Computed values

At the r2SCAN meta-GGA level, AsCoGePt (No. 156) shows a Ge quadrupolar coupling constant CQ (absolute value) of 22.6 MHz, a highest pure quadrupole resonance frequency of germanium of 3.76 MHz, a Vzz at the As nucleus of 7.03 ×10²¹ V/m², a quadrupole asymmetry parameter for arsenic of 0.03, an As quadrupolar coupling constant CQ (absolute value) of 52.9 MHz and a highest pure quadrupole resonance frequency of arsenic of 26.5 MHz.